DFT results

Q: What does DFT (r2SCAN) give for a neutral Zr vacancy in ZrAsS in C2/m (30-atom cell, from the pure elements)?
A: The formation energy E_f is 6.51 eV.

Task: estimate the DFT (r2SCAN) result for a neutral Br-on-I antisite in In2SnBr2I2 in P-1 (35-atom cell, from the pure elements) (remark: doubtful: it includes the strain energy of another functional's geometry).
Answer: formation energy E_f -0.46 eV